First-principles data

[DFT-r2SCAN] PbLu₂O₂ (space group I4/mmm): compression modulus = 71 GPa